Simulation summary

Task: estimate the r²SCAN result for a (11-20)-oriented Zr6InC surface (R-3, no. 148) (12.8 Å film).
Answer: work function Φ 3.47 eV

Task: estimate the r²SCAN result for a (101)-oriented NbAu2Zn3 surface (P4/mmm, no. 123) (8.3 Å film).
Answer: work function Φ 4.70 eV

Q: What does vdW-DF-C09 give for the (010) surface of Ti6MoCo5 (Cmmm) (6.3 Å film)?
A: The work function Φ is 3.88 eV.

Q: What does HSE give for a (100)-oriented tetragonal perovskite SrNbO3 surface (I4/mcm, no. 140) (5.7 Å film)?
A: The work function Φ is 2.78 eV.